{"formula": "RbLiGd₂O₄", "sg": "Cmcm", "xc": "DFT-PBE", "calculated minimum direct band gap [eV]": 3.30}
{"formula": "Cs₃NaAu₄", "sg": "Pmmn", "xc": "DFT-HSE06", "calculated minimum direct band gap [eV]": 0.85}
{"formula": "β2-Na₂ThF₆", "xc": "DFT-HSE06", "calculated minimum direct band gap [eV]": 9.10, "volumetric mass density [g/cm3]": 5.41}
{"formula": "Sr3AlN3", "sg": "P63/m", "xc": "DFT-HSE06", "calculated minimum direct band gap [eV]": 1.45, "volumetric mass density [g/cm3]": 4.12, "energy above the convex hull of competing phases [meV atom⁻¹]": 63}